Formula  Case  Theory  Remark  Result
scandium interstitial in amorphous SiO2  total cell charge +1, mean over cells of the lowest-energy site  r2SCAN  this method missed its lab check; a learned potential made the glass  distance from Sc to its nearest atom 1.88 Å
reaction of adsorbed WCl with adsorbed H to give adsorbed W and adsorbed HCl on the (110) surface of tungsten  -  r²SCAN+rVV10//rev-vdW-DF2  this method puts whole depositions too far uphill  reaction energy (each species adsorbed separately) 2.61 eV
a-Si3N4 surface bearing 4.3 NH2 groups and 4.3 NH groups per nm²  reaction Ru(C6H6)(chd) → Ru(C6H6)* + chd (Ru(C6H6)(chd) = (benzene)(1,3-cyclohexadiene)ruthenium) at a full inhibitor layer of acetylacetone (enol) (bound by Hacac + NH2* → C5H7O2* + NH3; 3.4 per nm²), less one molecule per cell,, in-plane cell area 1.16 nm², pressure of the gas 10 Pa  transition-state theory on r²SCAN+rVV10  not checked against measurements; a spectator ligand has slipped on or left its metal; from a constrained structure, not a true saddle; its edge-sharing tetrahedra may be unusually reactive; one patch of a glass that a learned potential made; the slab has a lower form; the true top may be higher; with estimated vibrations  log10 of the net rate per site in s⁻¹, ignoring competing reactions (150 °C) -35.9; log10 of the net rate per site in s⁻¹, ignoring competing reactions (250 °C) -29.2; log10 of the net rate per site in s⁻¹, ignoring competing reactions (350 °C) -24.6
a free-standing (011) film of 8 cation layers cut from polar orthorhombic (Pca21) Hf0.5Zr0.5O2  polar axis c, Hf and Zr in alternate planes, with 1 × (O replaced by 2 F) on each face per 37 Å² cell, faces named by its polarization as cut  r²SCAN on r²SCAN+rVV10 geometries  not checked against measurements  energy of the crystal that it was cut from relative to the bulk monoclinic (P21/c) phase 54.6 meV per cation